Cs2La2SSe3 (P3m1) was studied in SevenNet-l3i5 (machine-learned potential), where its lowest optical-branch frequency at the BZ center (negative for an imaginary mode) equals 26.43 1/cm. Within GGA-PBEsol, TaMo₃C₂N₂ (R3̄m, #166) is found to have an average volume per atom of 10.3 Å³/atom. potassium manganese chloride (KMnCl₃) (Pm3̄m, #221) (under 4 GPa) was studied in DFT-LDA (remark: doubtful), where its electron effective mass m* equals 2.40 m_e. Experimentally, ZnMoO4 (wolframite, P2/c) has a band gap of 3.22 eV. Within HSE, zinc molybdate (ZnMoO₄) (C2/c, #15) is found to have a calculated bandgap energy of 4.08 eV.